uranium tungsten nitride UWN4 (P4/mmm), (001) plane strained biaxially by +0.5% by LDA+SOC -> average DOS within approximately ±0.2 eV of the Fermi level 0.457 states/eV per atom